DFT results

r²SCAN gives the rubidium cadmium phosphide Rb4CdP2 [R-3m, #166] a formation enthalpy of -0.44 eV/atom. PET-OMat-S+D3(BJ) (machine-learned potential) predicts that ZrSHBr [Cm, #8] has a volume of 17.5 A^3/atom.